Simulation summary

beta-Si3N4 [P63/m], O on N's site, 2c (on the threefold axis) N site, charge +1, no free-carrier scattering, 1e20 defects/cm³, averaged over directions | r²SCAN + T-matrix and Boltzmann transport (remark: this method missed its lab check on dopants that give free carriers; the defect's scattering is probably a little low; this method makes the pure crystal's conductivity far too high) | extra thermal resistivity at T = 300 K: 0.47 m K/kW